crystal; system; method; remark; X-ray absorption cross-section σ at O K-edge peak 1 of 4 [Mb]; cross section at the 2nd of 4 maxima in the O K-edge NEXAFS [Mb]; O K-edge absorption cross section at the 3rd of 4 peaks [Mb]; O K-edge XAS peak cross-section (peak 4 of 4) [Mb]
amorphous InGaZnO4 quenched at 3 K/ps; "O atom (neighbours Zn at 1.92 Å (which has 4 O), Zn at 1.96 Å (4 O), In at 2.27 Å (5 O), In at 2.27 Å (6 O); 2.49 Å from the defect) at an O vacancy (charge +2; the missing O was bonded to 2 In and 1 Zn; nearest metals In at 2.2 Å, Zn at 2.5 Å, Ga at 2.9 Å, In at 3.4 Å and Zn at 3.5 Å), 1 eV broadening, energy scale calibrated to ZnO's measured peak"; r2SCAN with half a core hole; "not checked against measurements; a learned potential made the glass"; 1.02; 0.93; 0.76; 0.80